Compound & Symmetry & Case & Method & Result \\
\hline
Zr4Al2CN & P-3m1 & neutral Al interstitial, 32-atom cell, from the pure elements & DFT (PBEsol) & formation enthalpy -0.35 eV \\
GaN & - & (10-10)-oriented slab, around 8 angstroms thick, outermost gallium swapped out for aluminum & DFT (PBEsol) & electron affinity 3.68 eV \\